Simulation summary

At the LAK with a full core hole on r²SCAN geometries level, a hydroxyl's O at interstitial H (charge +1) in amorphous InGaZnO4 of low density (4.75 g/cm³) (remark: such values missed their lab check; a learned potential made the glass; some sites aren't minima in HSE06; some sites include a lasting rearrangement of the glass) shows a mean O K-edge centroid energy for 33 sites (528–548 eV window, 1 eV broadening, calibrated against the experimental ZnO peak) of 539.20 eV, a lowest O K-edge XAS centroid among 33 sites (528–548 eV window, 1 eV broadening, aligned to the experimental peak of ZnO) of 538.58 eV, a highest of 33 site-resolved oxygen K-edge absorption centroids (taken from 528 to 548 eV, spectra broadened by 1 eV and calibrated to the experimental ZnO peak) of 539.73 eV, a site-to-site scatter of the normalized first moment of the O K-edge absorption spectrum (1σ, 33 sites) of 0.29 eV, a site-averaged O K-edge NEXAFS centroid for the 4 atoms with a first coordination shell of 1 Ga and 1 Zn (528–548 eV window, 1 eV broadening, calibrated to the experimental peak position of ZnO) of 539.25 eV and an E_centroid (O K-edge XAS, 528–548 eV, 1 eV broadening, calibrated to expt. ZnO peak, avg. of the 4 sites bonded to 2 In) of 539.00 eV.